r2SCAN gives Na2SrSn3O8 (space group R3m) a calculated direct band gap of 2.56 eV and a calculated E_g (with SOC) of 2.47 eV.

HSE06 gives orthorhombic C₄H₆N₂OS (space group #19) a calculated direct band gap of 4.95 eV and a calculated E_g (with SOC) of 4.94 eV.

HSE06 predicts that orthorhombic RaUSi₂O₈ (space group #63) has a calculated direct band gap of 4.63 eV, a calculated E_g (with SOC) of 4.37 eV and a calculated direct band gap with SOC of 4.37 eV.

HSE06 gives monoclinic C₁₈H₁₂Br₂O₂ (space group #4) a calculated direct band gap of 2.85 eV and a calculated E_g (with SOC) of 2.56 eV.

r2SCAN gives Cs2BaPu2O7 (space group I4/mmm) a calculated direct band gap of 1.21 eV and a calculated E_g (with SOC) of 1.00 eV.

HSE06 predicts that MnP2O7 (space group P63/m) has a calculated direct band gap of 3.80 eV.

HSE06 gives cubic Ba₃IrO₆ (space group #225) a calculated direct band gap of 1.95 eV.

HSE06 gives triclinic C₁₅H₁₃NiS₄ (space group #2) a calculated direct band gap of 1.79 eV.

r²SCAN+U predicts that orthorhombic TlCaVF₆ (space group #74) has a calculated direct band gap of 1.93 eV and a calculated E_g (with SOC) of 1.86 eV.

HSE06 gives trigonal BaInP (space group #156) a calculated direct band gap of 0.78 eV and a calculated E_g (with SOC) of 0.75 eV.

HSE06 gives Cs(NH3)NH2 (space group Pnma) a calculated direct band gap of 3.62 eV and a calculated E_g (with SOC) of 3.62 eV.

HSE06 predicts that monoclinic YSe₂Cl₂ (space group #12) has a calculated direct band gap of 1.76 eV and a calculated E_g (with SOC) of 1.63 eV.

HSE06 predicts that monoclinic K₂TcI₂Cl₄ (space group #12) has a calculated direct band gap of 2.61 eV.

HSE06 predicts that orthorhombic KP₅ (space group #26) has a calculated direct band gap of 2.00 eV and a calculated E_g (with SOC) of 1.95 eV.

In the lab, Rh2O3 (Pbca) shows a band gap of 1.2 eV (III). HSE06 predicts that beta-dirhodium trioxide has a calculated direct band gap of 2.41 eV and a calculated E_g (with SOC) of 2.40 eV.

HSE06 gives tetragonal AgCuHgSiSe₄ (space group #82) a calculated direct band gap of 0.85 eV, a calculated E_g (with SOC) of 0.78 eV and a calculated direct band gap with SOC of 0.78 eV.